First-principles data

KPd2O3 [R-3m], sodium-for-potassium substitution, 1 out of 8 | r2SCAN+D3(BJ)-ATM | calculated largest gap near E_F 0.486 eV | calculated electronic gap between occupied and empty levels 0.486 eV
LiC [Immm], gallium-for-carbon substitution, 1 out of 16 | DFT (PBE) | calculated largest gap near E_F 0.934 eV | calculated electronic gap between occupied and empty levels 0.545 eV
SiGe [P3m1] | RPBE | calculated largest gap near E_F 0.387 eV | calculated electronic gap between occupied and empty levels 0.387 eV [measured: Si0.5Ge0.5 (alloy, amorphous): optical gap = 1.43 eV (film, hydrogenated a-Si,Ge:H, about 50 at.% Ge, magnetron sputtered, Tauc plot)]
SnGeSSe [Pm], indium-for-germanium substitution (next to 3 S), 1 out of 8 | DFT (PBEsol) | calculated largest gap near E_F 0.359 eV | calculated electronic gap between occupied and empty levels 0.000 eV
Sn2PtS6 [P-3m1], neutral S-on-Sn antisite, 36-atom cell | PBE0@PBE (remark: doubtful: the step to a band edge, which was taken from another method's bands, may not hold here) | calculated largest gap near E_F 2.042 eV | calculated electronic gap between occupied and empty levels 2.042 eV
Mg6CdZnO8 [P2/m], neutral missing magnesium atom (site 4 of 4), supercell size: 32 atoms | HSE06+D3(BJ) | calculated largest gap near E_F 3.728 eV | calculated electronic gap between occupied and empty levels 0.000 eV | total magnetization of the cell 2 μB | maximum spin magnetic moment on a single atom 0.268 μB
Li2Sr2CTe [Pmn21] | DFT (PBEsol) | calculated largest gap near E_F 0.592 eV | calculated electronic gap between occupied and empty levels 0.592 eV
Al5GaN6 [P3m1] | DFT (PBE) | calculated largest gap near E_F 3.556 eV | calculated electronic gap between occupied and empty levels 3.556 eV